1. La2GeSi [Amm2]: r²SCAN absorption cross section per particle volume (C_abs/V) for a small sphere immersed in water, 400 to 700 nm 13 μm²/μm³, absorption cross section per particle volume (C_abs/V) for a small sphere immersed in water, 700 to 1350 nm 6.1 μm²/μm³
2. Ca3Ni3PdO8 [R-3m]: r2SCAN+U DOS effective mass m_d* of the conduction band 2.1 m_e, N_c at 300 K 7.4e+19 cm⁻³, energy separation to the next conduction band of the same spin 0.31 eV, effective hole mass 2.8 m_e, hole density-of-states effective mass 5.0 m_e, effective density of states in the valence band at 300 K 2.8e+20 cm⁻³
3. NbBi [Pmma]: r2SCAN+rVV10 resistivity × MFP, worst axis 29.9 ×10⁻¹⁶ Ω m²
4. V3As2O9 [P4bm]: r2SCAN+U+rVV10 V 3d electron count per atom (filled states) 3.0, centroid of the occupied V 3d PDOS (E_VBM = 0) -3.21 eV, As 4s electron count per atom (filled states) 1.4, centroid of the occupied As 4s PDOS (E_VBM = 0) -7.49 eV, As 4p electron count per atom (filled states) 1.6, centroid of the occupied As 4p PDOS (E_VBM = 0) -4.73 eV
5. TiPd8Zn2 [C2/m]: r²SCAN density of states at the Fermi level 0.56 per eV per atom
6. Rb2U2HfSe6 [C2/m]: r2SCAN+rVV10 magnetic moment per atom 0.00 μ_B/atom
7. LiAcOI2 [P4/nmm]: r2SCAN+rVV10 ⟨q_Bader⟩(Li) 0.91 e, ⟨q_Bader⟩(Ac) 2.19 e, ⟨q_Bader⟩(O) -1.45 e, ⟨q_Bader⟩(I) -0.82 e
8. Y2NiRhGa4 [Amm2]: r²SCAN ε_2^inter(0.5 eV) 71, ε_2^inter(0.75 eV) 31, ε_2^inter(1 eV) 24, ε_2^inter(1.25 eV) 21, ε_2^inter(1.5 eV) 22, ε_2^inter(2 eV) 21